Crystal & System & Method & Remark & Isotropic part of the ⁴⁷Ti hyperfine tensor [MHz] & ⁴⁷Ti anisotropic hyperfine coupling b (A∥ = a + 2b) [MHz] \\
\hline
anatase (TiO$_2$) & $\mathrm{Ni_{Ti}}$ defect, charge +1, spin 1/2, about Cs symmetry, nucleus: Ti with 6 O at 1.81 to 2.17 Å, 2.17 Å from the atom with the most spin & DD-PBE0 on HSE06 geometries & hardly checked against measurements for such a metal; a lower, rearranged state exists & 2.01 & 0.15 \\